Simulation summary

At the PBEsol level, GdCoGe3 (Fmm2) shows an a of 5.964 Å, a lattice constant b of 5.967 Å, a lattice constant c of 9.700 Å, a ρ_calc of 8.352 g/cc, an average nearest-neighbour interatomic distance of 2.421 Å and an average distance between each Ge atom and its closest neighbour of 2.275 Å.

At the r2SCAN level, MgAl2GeN4 (Pm) shows an a of 5.071 Å, a lattice constant b of 3.131 Å, a lattice constant c of 5.568 Å, a ρ_calc of 3.887 g/cc, an average nearest-neighbour interatomic distance of 1.868 Å and an angle β between the conventional lattice vectors a and c of 90.04 deg.

At the r2SCAN level, CsTiO6I (P312) shows an a of 5.185 Å, a lattice constant c of 6.774 Å, a ρ_calc of 4.249 g/cc and an average nearest-neighbour interatomic distance of 2.029 Å.

At the PBEsol level, niningerite (MgS) shows an a of 5.178 Å, a ρ_calc of 2.696 g/cc, an average nearest-neighbour interatomic distance of 2.589 Å and a mean S–neighbor distance (6 nearest neighbors) of 2.589 Å. When it is measured, a = 5.2 Å (cubic, 298 K) and the density is 2.68 g/cm³ (pycnometry).

At the r2SCAN level, Zr2InAl (P4/mmm) shows an a of 3.075 Å, a lattice constant c of 8.704 Å, a ρ_calc of 6.543 g/cc, an average nearest-neighbour interatomic distance of 2.992 Å and a mean Zr–neighbor distance (12 nearest neighbors) of 3.077 Å.

At the HSE06 level, Cd3Hg2Zn3S8 (P3m1) (-3% equibiaxial strain in (0001)) shows an a of 3.915 Å, a lattice constant c of 27.24 Å, a ρ_calc of 5.469 g/cc, an average nearest-neighbour interatomic distance of 2.424 Å, a shortest Cd nearest-neighbour distance of 2.493 Å and a maximum first-shell bond length around cadmium of 2.523 Å.

According to PBEsol, MgGeN2 (R-3m) ([11-20] axis strained uniaxially by -0.5%) has an a of 2.964 Å, a lattice constant c of 14.92 Å, a ρ_calc of 5.504 g/cc, an average nearest-neighbour interatomic distance of 2.073 Å, a shortest Ge nearest-neighbour distance of 2.034 Å and a maximum first-shell bond length around germanium of 2.046 Å. Experiment gives unstrained MgGeN2 (Pna21) a density of 4.41 g/cm³ (X-ray density, X-ray powder diffraction).

According to r2SCAN, Li2CdSiSe2STe (Cm) (+0.8% equibiaxial strain in (001)) has an a of 8.286 Å, a lattice constant b of 8.237 Å, a lattice constant c of 6.999 Å, a ρ_calc of 3.980 g/cc, an average nearest-neighbour interatomic distance of 2.355 Å and a shortest Te nearest-neighbour distance of 2.519 Å.